crystal; system; theory; remark; quadrupole coupling C_Q of ⁷¹Ga [MHz]
amorphous In-Ga-O with In:Ga = 1:2; Ga atom (bonded to 5 O at 1.84 to 2.18 Å), defect-free, quenched sample 4; LAK on r2SCAN geometries; "such values missed their lab check; a learned potential made the glass"; -18.5